Simulation summary

crystal & space group & case & method & remark & result \\
\hline
BeCd$_{3}$SeTe$_{3}$ & Amm2, orthorhombic & constrained to the BeZn$_{3}$SeTe$_{3}$ lattice & HSE & - & theoretical smallest direct gap 2.257 eV \\
Ni$_{2}$CuSn$_{2}$ & P3m1, trigonal & - & GGA-PBEsol & - & density of states within about 0.2 eV of the Fermi level 0.357 states/eV per atom \\
VRu$_{7}$ & Fm$\bar{3}$m, cubic & - & GGA-PBEsol & doubtful & density of states within about 0.2 eV of the Fermi level 0.993 states/eV per atom \\
BaCdAu2As2 & P-3m1 & - & PET-OMat-S (machine-learned potential) & - & energy of formation -0.46 eV per atom \\
Sn$_{7}$C$_{7}$Si$_{2}$ & P3m1, trigonal & - & GGA-PBEsol & - & theoretical band gap 0.00 eV \\
triuranium octaoxide & Cmmm, orthorhombic & relaxed from C222 & r²SCAN & - & net moment 0.18 μB per atom \\
Rb2GeBr2I2 & I4/mmm & - & HSE & - & elastic constant C13 5.84 GPa; elastic constant C33 24.46 GPa; elastic constant C44 3.63 GPa; Poisson's ratio (Hill average) 0.293; longitudinal speed of sound in a polycrystal 2.506 km/s; transverse speed of sound in a polycrystal 1.355 km/s \\
Mn$_{5}$Ni & Amm2, orthorhombic & - & optB88-vdW & - & density of states within about 0.2 eV of the Fermi level 1.344 states/eV per atom \\